Simulation summary

We ran PET-OMAD-S (machine-learned potential) on CdMg5S5Se [P3m1] and found that its bulk modulus is 54 GPa.
When Au2CuSn4 [C2/m] ((010)-plane biaxial strain: +1.5%) is calculated with r²SCAN (remark: doubtful), the energy relative to the unstrained cell is 3.512 meV/atom.
When GaSb3S2Se2Te2 [Cm] is calculated with rev-vdW-DF2 (remark: doubtful: the gap is so narrow that the bands may be crossed or inverted), the computed band gap is 0.14 eV.
We ran r²SCAN on RuAgF6 [R-3] and found that its volume is 14.4 Å³ per atom.
We ran PET-OMAD-S (machine-learned potential) on ZrTa3Al2 [Fmm2] and found that its volume is 17.6 Å³ per atom.
We ran LDA on PtSi4 [Ccce] (7.5 GPa) and found that its volume is 14.3 Å³ per atom.
We ran PBEsol on Sn8GeC7 [P-4] and found that its density of states within about 0.4 eV of the Fermi level is 0.355 states/eV per atom.
We ran r2SCAN+rVV10 on Pd6AgAuZn4 [I4/mmm] and found that its density of states within about 0.4 eV of the Fermi level is 0.230 states/eV per atom.
We ran PBEsol+DMFT on Sc2Ru3Co [R-3m] (uniaxial [0001] strain of +2%) and found that its computed band gap is 0.00 eV.
We ran PBEsol on ScAlN2 [C2/m] (at the lattice parameters of GaAlN2) and found that its mean distance to the nearest neighbour is 2.028 Å and its mean distance from the Sc site to its 6 nearest neighbours is 2.108 Å.
We ran HISS on VCo3 [P6_3/mmc] ((10-10)-plane biaxial strain: -1%) and found that its density of states within about 0.4 eV of the Fermi level is 0.274 states/eV per atom.
We ran PBEsol+DMFT on MnCo3Ga2 [P-3m1] (uniaxial [1-100] strain of +1.2%) and found that its largest lasting moment of a d shell in the paramagnet is 3.372 μB and its largest instantaneous moment of a d shell is 3.567 μB.